| Crystal | Space group | Case | Theory | Remark | Result |
|---|---|---|---|---|---|
| OH-terminated amorphous SiO2 (4.1 OH nm⁻²) | - | C atom (in a molecule with no bond to the surface; bonded to H, C and 2 Co) of intact adsorbed dicobalt hexacarbonyl tert-butylacetylene, adsorbed at an areal density of 0.69/nm² | r2SCAN+rVV10 | one small patch, and a learned potential made the glass; the surface is metastable, as it has a lower form | internuclear distance of the carbon-hydrogen bond 1.08 angstrom; length of the C–C bond 1.35 angstrom; internuclear distance of the carbon-cobalt bond 1.94 angstrom; perpendicular height above the outermost heavy atom of the adsorbate-free substrate -0.1 angstrom |
| gas-phase dissociative electron attachment e⁻ + InH2(NEt2) → InH2⁻ + NEt2 | - | - | CCSD(T)//ωB97X-D3(BJ) | not checked against measurements | thermochemical threshold at 0 K 1.38 eV |
| β-silicon nitride | P63/m, hexagonal | Au substituting for Si, lowest-energy configuration for each charge state | DFT (r2SCAN) | the spin is unsure; not checked against measurements | charge-state transition level (1−/2−) referenced to the VBM 1.92 eV; dε(-1/-2)/dP, referenced to the VBM 22 meV/GPa; ∂(E_CBM − ε(-1/-2))/∂P -8 meV/GPa |
| the reaction CH3C(CH2)NH2* → CH3C(CH)NH2* + H* on Co(0001) | - | - | rev-vdW-DF2 | not checked against measurements | reaction energy with each species adsorbed separately -0.18 eV |
| a-InZnO (In:Zn = 5:1) | - | O atom (bonded to 3 In; 1.72 Å from the defect) at interstitial H (charge +1; as a hydroxyl; nearest metals In at 2.5 Å, In at 2.7 Å, In at 2.8 Å, In at 2.8 Å and In at 2.9 Å) | LAK on r2SCAN geometries | such values missed their lab check; a learned potential made the glass; the sign means little, as η is near 1 | ¹⁷O NMR quadrupolar coupling parameter C_Q -3.38 MHz |
| gas-phase dissociation MoCl3(PMe3)2⁺ → MoCl2(PMe3)2 + Cl⁺ | - | - | ωB97M-V//ωB97X-D3(BJ) | not checked against measurements; a ground state's spin is unsure | fragmentation energy at 0 K 10.48 eV |
| H penetration into Ru(10-10) | - | H at 1.4 at./nm², from its strongest binding site up to 2.15 Å under the surface to its strongest 2.15 to 4.3 Å under it, uncorrected for tunneling | rev-vdW-DF2 + harmonic transition-state theory | - | log₁₀ k (T = 200 °C, k in s⁻¹) 6.0; log₁₀ k (T = 300 °C, k in s⁻¹) 7.2; log₁₀ k (T = 400 °C, k in s⁻¹) 8.1 |
| the reaction BH2N(CH3)2* → BHN(CH3)2* + H* on Mo(110) | - | - | RPBE//rev-vdW-DF2 | - | activation energy from the adsorbed reactant 0.45 eV; ETS relative to the gas-phase reactant -0.90 eV |
| bimolecular gas-phase exchange RhCl(CO)2 + AlH3 → RhH(CO)2 + AlH2Cl | - | - | ωB97M-V//ωB97X-D3(BJ) | not checked against measurements | relative enthalpy ΔH of the singlet TS in step 2 of 2 at 298 K (separated reactants as zero) -206.5 kJ mol⁻¹ |
| hydrogenated amorphous silicon nitride (SiN:H) with 20% H (modelled as Si44N62H26) | - | reaction Si-H + HF → Si-F + H2 of one molecule with one Si-H bond, at one 1.48 Å bond picked for a low transition state, with the attacked Si bonded to H at 1.48, N at 1.71, N at 1.76 and N at 1.79 Å, and the leaving H to 1 Si | r2SCAN on r2SCAN+rVV10 geometries | not checked against measurements; the glass is a bond-switching model | encounter complex energy relative to the infinitely separated molecule and glass -0.78 eV |
| surface reaction CH3C(CH)CH2_ads → CH2C(CH)CH2_ads + H_ads on RhAl(110), Al/Rh termination | - | - | optB88-vdW//rev-vdW-DF2 | the same calculation in rev-vdW-DF2 missed its lab check | activation energy from the adsorbed reactant 0.97 eV |
| PdAl | P213 | (110) surface, outer planes as cut: Al/Al/AlPd/Pd at depths of 0.0/0.4/1.1/1.8 Å | optB88-vdW//rev-vdW-DF2 | not checked against measurements | work function 4.30 eV |
| Si(111) with one H on each top Si atom | - | etch step (*Si)GeHCl2 → *SiCl + GeHCl(g) (GeHCl leaving), periodic surface cell, 1.15 nm² in area | transition-state theory on RPBE//r2SCAN+rVV10 | r2SCAN+rVV10 missed its lab check on barriers; the products lie above the transition state | log10 of the barrier-crossing rate constant in s⁻¹ at 25 °C -8.1; log10 of the barrier-crossing rate constant in s⁻¹ at 250 °C 0.9; log10 of the barrier-crossing rate constant in s⁻¹ at 600 °C 5.8 |
| P substituted for Si at the (131) twin boundary in TiSi2 (C54 structure) | - | solute coverage 2.74 nm⁻², axes a < b < c | LAK + Landauer transport | the same calculation in r2SCAN missed its lab check on pure metals' clean boundaries; may not be converged | additional specific resistance due to the solute -0.030 fΩ m²; ASR (area-specific resistance) 1.88 fΩ m²; R̄ 54.1 %; Landauer conductance per unit cross-sectional area 0.2882 ×10¹⁵ S/m² |
| amorphous mixed oxide of indium, gallium and zinc in the atomic proportions 2:1:2 | - | H on metal at an O vacancy holding two H (charge +2) | DFT (r2SCAN) | such values missed their lab check, which had only other elements; a learned potential made the glass; some sites aren't minima in HSE06 | average absolute value of C_Q(²H) across 4 sites 0.051 MHz; ²H nuclear quadrupole coupling constant C_Q (absolute value, minimum over 4 sites) 0.029 MHz; max abs(C_Q) for ²H over 4 sites 0.073 MHz; 1σ variation over 4 sites in the unsigned ²H NMR quadrupolar coupling C_Q 0.020 MHz |
| polar o-phase (Pca21) HfO2 (101) film with 8 layers of metal ions and vacuum on both sides | - | polar axis: c, adsorbate: O as peroxide, atoms added per face per cell: 1, cell area: 36 Å² | r2SCAN+rVV10 | not checked against measurements; includes the effect of the field from its faces' net charge; it may have no barrier to the lower form; only metastable | slab energy in excess of the bulk crystal and free O2 at 0 K, divided by the total area of both surfaces 2.330 J m⁻²; E_rel w.r.t. monoclinic P21/c bulk and O2(g) at 0 K 706.4 meV per cation; ΔE per O added as peroxide (from bare film + O2, ΔE < 0 favourable) -0.090 eV; excess energy over the most stable geometry identified for the same slab 48 meV per cation |
| dissociative electron attachment to gas-phase RhH(CO)4 yielding H⁻ and Rh(CO)4 | - | - | ωB97M-V//ωB97X-D3(BJ) | not checked against measurements | thermochemical threshold at 0 K 2.14 eV |
| Ag (silver) | Fm-3m, cubic | hop of a single Fe impurity into an adjacent Ag vacancy, jump distance 2.9 Å, fractional displacement (0, 0.5, 0.5) | RPBE + a wind-force scattering model | the same calculation in r2SCAN missed its lab check; rough, as its electronic state may switch along the path; the functionals differ widely | K (= Z*w·ρ, j ∥ jump direction, negative along the electron flow) -233 uOhm cm |
| glassy Ga2O3 | - | O atom (bonded to 3 Ga; 3.29 Å from the defect) at an O vacancy holding one H (charge +1; as H on metal; the missing O was bonded to 3 Ga; nearest metals Ga at 1.8 Å, Ga at 1.9 Å, Ga at 2.4 Å, Ga at 3.3 Å and Ga at 3.6 Å) | HSE06 on r2SCAN geometries | such values missed their lab check; a learned potential made the glass | ¹⁷O NMR quadrupolar coupling parameter C_Q 5.73 MHz |
| Al(C2H5)2(acac) adsorbed on Al/Ir-terminated IrAl(110) | - | acac: acetylacetonate | rev-vdW-DF2 | a bond is so stretched that an adsorbate may be little more than its pieces | r(Al–C) within the adsorbate 1.98 angstrom; length of the longest C-C bond within the adsorbed species 1.54 angstrom; max. Al-O bond length (adsorbate) 1.86 angstrom; max. C-O bond length (adsorbate) 1.46 angstrom |
| complexation of aqueous [Zr(OH)4(H2O)2] by C2H4O2 to form [Zr(C2H3O2)(OH)3(H2O)2] with loss of H2O | - | ligand, in any protonation state: acetate | PBE0-D3(BJ)/SMD//B3LYP-D4 with 12 explicit outer waters | not checked against measurements, and ωB97M-V/SMD's mean absolute error on binding constants is 1.8 log units | decadic logarithm of Keq at 25 °C 4.6 |
| NiAl (nickel monoaluminide) | Pm-3m, cubic | stretched along [100] with all other stress components relaxed to a constant 4 GPa hydrostatic pressure, stress and strain in excess of their hydrostatic values | DFT (r2SCAN) | - | separation of the neighboring nickel atoms pulled apart most under tensile loading to 12.5% strain 3.195 angstrom; separation of the neighboring nickel atoms pulled apart most under tensile loading to 15% strain 3.266 angstrom; separation of the neighboring nickel atoms pulled apart most under tensile loading to 17.5% strain 3.337 angstrom; separation of the neighboring nickel atoms pulled apart most under tensile loading to 20% strain 3.408 angstrom; separation of the neighboring nickel atoms pulled apart most under tensile loading to 22.5% strain 3.479 angstrom; separation of the neighboring nickel atoms pulled apart most under tensile loading to 25% strain 3.550 angstrom |
| aqueous [MoF6]³⁻ | - | octahedral, quartet | ωB97M-V/SMD//B3LYP-D4 with no outer waters | - | highest occupied orbital eigenvalue εH -6.415 eV; orbital energy of the possibly diffuse LUMO 1.127 eV; implicit-solvent free energy of solvation -1860.3 kJ mol⁻¹; dipole moment relative to the centre of mass 0.00 D |
| ScAl7N8 | Cm | Sb on Sc's site, an ordered alloy | DD-RSH-CAM | a charge may not be stable | acceptor ionization energy (0/1−) 5.41 eV; charge-state transition level (0/1−) under the CBM 0.61 eV; charge-state transition level (1−/2−) referenced to the VBM 5.59 eV; charge-state transition level (1−/2−) under the CBM 0.43 eV |
| monoclinic (P21/c) ZrO2 with Al on 12.5% of the cation sites and F on 6.25% of the anion sites | - | stress-free, one quasi-random Zr28Al4O60F4 cell | HSE06 on r2SCAN+rVV10 geometries | not checked against measurements | calculated band gap (counting any defect levels) 5.44 eV |
| fluorinated m-ZrO2(-111) with 18.0 F/nm² | - | ligand transfer F* + Sn(acac)2 → acac* + SnF(acac), which hands acac to a top Zr atom (originally bonded to 5 F and 3 O), periodic surface cell, 1.33 nm² in area | rev-vdW-DF2//r2SCAN+rVV10 | r2SCAN+rVV10 missed its lab check on barriers; a lower path may exist; the saddle covers only part of the step; the starting site has a lower form; the surface is metastable, as it has a lower form | energy barrier from the adsorbed state 0.16 eV; transition state energy with respect to the separated reactants -0.42 eV; reverse activation energy from the adsorbed products 1.38 eV; overall barrier including desorption (largest rise from any state to a later one) 1.22 eV |
| a-InGaZnO4 cooled at a rate of 3 × 10¹² K/s | - | In atom (with a share of the trapped electrons; neighbours O at 2.13, 2.15 and 2.16 Å; nearest metal Ga at 2.60 Å; 2.11 Å from the defect) at an O vacancy holding one H (charge -1; as H on metal; the missing O was bonded to 1 Ga and 3 Zn; nearest metals Zn at 2.0 Å, Ga at 2.0 Å, In at 2.1 Å, Zn at 2.8 Å and Ga at 2.9 Å) | DFT (r2SCAN) | not checked against measurements; a learned potential made the glass; metals trap two of the electrons, and in HSE06 such forms are almost never as stable as charge +1; without the cell's charged background, about 0.2 eV higher per unit of positive charge; with the core hole its sign may differ | initial-state chemical shift of the In 1s binding energy from its mean in the defect-free film 0.40 eV; In 1s binding energy shift without final-state effects, relative to the same atom in the absence of the defect -0.10 eV |
| initially bare Ni(100), after adsorbing 12.5 N per nm² | - | reaction 1/2 N2(g) → N(surface), 0.96 nm² cell | rev-vdW-DF2//r2SCAN+rVV10 | r2SCAN+rVV10 missed its lab check; a lower structure may exist; a rebuilt layer, which a real surface needn't reach; its electronic state is in doubt; the slab may be too thin | mean differential reaction energy over the range from zero to this coverage -0.52 eV; interval-averaged reaction energy (coverage from 8.3/nm² to the current coverage) 0.25 eV |
| SiMe4 adsorbed on hydroxylated bixbyite Y2O3(111), with 3.1 bridging OH per nm² | - | coverage 0.52 per nm², intact | ωB97M-V//r2SCAN+rVV10 | not checked against measurements | adsorption energy, defined as E(adsorbate/surface) − E(surface) − E(free adsorbate) -0.61 eV |
| Cl substitution for Si at the (112)[1-10] symmetric tilt GB in C11b-type MoSi2 | - | one segregated atom for every 0.82 nm² of boundary | DFT (r2SCAN) | not checked against measurements | Rice-Wang change in cleavage work per impurity atom (negative when embrittling), impurity at its minimum-energy site on either cleaved surface -3.90 eV; segregation-induced change in ideal work of fracture per unit area, solute at its most stable site on either fracture surface -0.76 J m⁻²; FS segregation energy of the solute from a substitutional site in bulk MoSi2, minimum-energy site on either fracture surface (negative = bound) -5.20 eV |
| aqueous-phase reaction of OH⁻ with Si(OH)2F-SiH3 (Si cluster model) that breaks the Si-Si bond | - | extra explicit waters: 3, etchant: 1 M, mechanism: associative | LC-ωPBE-D3(BJ)/SMD//B3LYP-D4 | this method missed its lab check | ΔG of the reactant complex vs. separated reactants (25 °C) -17.5 kJ mol⁻¹; free energy of the Si–O bond-forming transition state TS1 relative to the isolated reactants at 25 °C 31.7 kJ mol⁻¹; free energy of intermediate 1 (adduct) at 25 °C with respect to the separated reactants -21.9 kJ mol⁻¹; ΔG(TS2, Si–Si cleavage) vs. separated reactants at 25 °C 20.0 kJ mol⁻¹; ΔG of the second intermediate vs. separated reactants (bond broken, new group bound to the center, 25 °C) -5.5 kJ mol⁻¹; free energy of the H-transfer transition state TS3 relative to the isolated reactants at 25 °C -7.2 kJ mol⁻¹ |
| polar orthorhombic (Pca21) HfO2 with Al on 6.25% of the cation sites and compensating vacancies on 1.56% of the O sites | - | (001) film at +1% biaxial strain, one quasi-random Hf30Al2O63 cell, uniform polarization reversal with oxygen crossing the cation planes, through Pbcm | DFT (r2SCAN) | the same calculation in r2SCAN+rVV10 missed its lab check; real films switch at far lower fields | forward intrinsic coercive field (maximum-slope estimate from the switching path) 20.9 MV/cm; intrinsic coercive field for backward switching, from the steepest slope of the energy path 17.6 MV/cm |